Computed values

r2SCAN predicts that the (100) facet of BaMgBiH in P4/nmm, #129 (slab thickness = 4.7 Å) has an ionization potential of 3.18 eV.

SG4 gives the (100) facet of Zn2CdTe3 in Cmc21, #36 (slab thickness = 6.6 Å) an ionization potential of 5.47 eV.

r2SCAN gives the (001) facet of scheelite-type RbO4I (slab thickness = 12.9 Å) an ionization potential of 8.03 eV.

GAM gives the (010) surface of GaAl4PAs4 in Cm (8.0 Å film) an ionization potential of 5.25 eV.

r2SCAN predicts that the (100) facet of barium yttrium tantalate in I4/m, #87 (slab thickness = 11.8 Å) has an ionization potential of 5.78 eV.

PBEsol predicts that the (11-20) facet of BaRuPtO6 in P312, #149 (slab thickness = 5.3 Å) has an ionization potential of 5.72 eV.

HSE06 predicts that the (0001) facet of Fr3As in P63/mmc, #194 (slab thickness = 5.7 Å) has an ionization potential of 1.89 eV.

vdW-DF-C09 predicts that the (11-20) facet of potassium hexafluoroosmate(V) in R-3, #148 (slab thickness = 3.8 Å) has an ionization potential of 6.86 eV.

PBEsol predicts that the (001) surface of CrSbSe in P213 (9.4 Å film) has an ionization potential of 4.78 eV.

r2SCAN gives the (001) facet of Rb2PdH2 in I4/mmm, #139 (slab thickness = 12.7 Å) an ionization potential of 1.86 eV.

HSE06 predicts that the (101) facet of Zn2GeTe4 in I-42m, #121 (slab thickness = 21.3 Å) has an ionization potential of 5.67 eV.

HSE06 gives neutral v_{Au} in a sheet of AuInTe2 (32-atom simulation cell) an ionization potential of 5.76 eV.